DFT results

Within PBEsol, TiAl3-type Pd3In (I4/mmm) (+1.5% uniaxial strain along [110]) is found to have a theoretical VBM–CBM gap of 0.00 eV.

Within HSE06, Ta3NbPd8 (C2/m) is found to have an E_f of -0.57 eV atom⁻¹.

Within r2SCAN, monoclinic ordered Pt3Si0.5Ge1.5 (C2/m) is found to have a mass per unit volume of 14.84 g cm⁻³, a ⟨d_NN⟩ of 2.556 angstrom, a cell parameter a of 12.30 angstrom, a b-axis length of 3.373 angstrom, a unit cell dimension c of 7.641 angstrom and an interaxial angle β in the conventional cell of 90.32 degrees.

Within PBEsol, tetragonal Sn2Rh2Sr (I4/mmm) is found to have a K_0 of 87 GPa.

trigonal Mo6Ta2Zr (P-31m) was studied in HSE12s+SOC, where its cell volume per atom equals 16.5 Å^3/atom.

Within SevenNet-l3i5 (machine-learned potential), tetragonal Zn2GeSiP4 (I-4) is found to have a cell volume per atom of 20.0 Å^3/atom.

rhombohedral Al3Ga2P2Sb3 (R3m) was studied in PBEsol, where its E_f equals -0.21 eV atom⁻¹.

Within HSE06, Rh2InSn (P4/mmm) (remark: doubtful) is found to have an average v_F of 6.749 10⁵ m/s.

tetragonal Ga4AsBi3 (I-42m) was studied in HSE06, where its theoretical VBM–CBM gap equals 0.00 eV.

Within r2SCAN+D3(BJ), monoclinic ZrTe2S (P21/m) is found to have an E_f of -1.03 eV atom⁻¹.

Within r2SCAN, MoW3 (P4/mmm) is found to have a phonon-limited in-plane resistivity ρ_ab at 300 K of 5.873 micro-ohm cm, a phonon resistivity ρ_ph parallel to c at T = 300 K of 5.899 micro-ohm cm, an EPC constant λ of 0.279 and a mean free path of electrons at 300 K of 16.67 nm.

rhombohedral TiAs2S6 (R3) (-0.75% biaxial strain in the (0001) plane) was studied in PET-OMAD-S+D3(BJ) (machine-learned potential), where its min. optical phonon freq. at Γ (imag. as negative) equals 74.56 cm⁻¹.

hexagonal HfK2H6 (P-62m) (+1% biaxial strain in the (0001) plane) was studied in TM, where its theoretical direct band gap equals 4.264 eV.

Within MACE-MPA-0 (machine-learned potential), monoclinic InCa2SbO6 (C2/m) is found to have a min. optical phonon freq. at Γ (imag. as negative) of 47.92 cm⁻¹.

Within HSE06, GaAlAsSb (P3m1) (-3.6% biaxial strain in the (0001) plane, other dimensions held) is found to have a theoretical VBM–CBM gap of 0.84 eV.

orthorhombic Zr3B4 (Immm) was studied in LDA (remark: doubtful: it includes the strain energy of another functional's geometry), where its E_f equals -0.88 eV atom⁻¹.